Calculated properties

Q: What does DFT-HSE06 give for SrPdAl3 (I4mm) (+2.25% shear strain between [001] and [110])?
A: The lowest q = 0 optical phonon frequency ν_opt (minus sign if imaginary) is 104.8 1/cm.

Task: estimate the DFT-PBEsol result for FePd2Cu (P4/mmm, no. 123) (+1.5% axial strain in the [001] direction).
Answer: lowest q = 0 optical phonon frequency ν_opt (minus sign if imaginary) 107.1 1/cm